Formula & System & Functional & Remark & Algebraically smallest eigenvalue of P$_{ij}$, the elastic dipole tensor, in the -2 charge state with E$_{F}$ at the valence-band edge (positive if the crystal expands) [eV] & P$_{2}$ (principal elastic dipole components ordered P$_{1}$ ≤ P$_{2}$ ≤ P$_{3}$, positive = expansive), q = -2, E$_{F}$ = E$_{VBM}$ [eV] & Largest eigenvalue of the defect force-dipole tensor at charge -2, with the Fermi level at the valence band edge (positive when the defect expands the lattice) [eV] \\
\hline
m-zirconium dioxide & Sr–Si complex (Sr$_\text{Zr}$–Si$_\text{Zr}$), ground-state structure at each charge state q & DD-r2SCAN & not checked against measurements & 16.1 & 23.7 & 32.3 \\